DFT results

Within vdW-DF3-opt1, BaMg4Ga2Si (P4/mmm) is found to have a calculated VBM–CBM gap of 0.00 eV.

Within r2SCANh, lanthanum diselenide (P21/c) is found to have a calculated minimum direct band gap of 1.472 eV.

Within PET-OMat-S (machine-learned potential), LaAuS2 (P21/m) (+2.4% [100] uniaxial strain) (remark: doubtful) is found to have an energy relative to the unstrained structure of 2.273 meV per atom and a σ (uniaxial, tension positive) of 0.958 GPa.

Within DFT-HSE06, Zr3Sb (Pm-3m) is found to have a calculated VBM–CBM gap of 0.00 eV.